Computed values

Hf<sub>2</sub>Zr<sub>2</sub>Se<sub>3</sub>S<sub>5</sub>, nanosheet by PBE → energy of mixing from HfZrSe4 and HfZrS4 as such sheets 1.216 meV/atom
Hf<sub>2</sub>Zr<sub>2</sub>Se<sub>5</sub>S<sub>3</sub>, nanosheet by TPSS (remark: doubtful: it includes the strain energy of another functional's geometry) → energy of mixing from HfZrSe4 and HfZrS4 as such sheets 1.937 meV/atom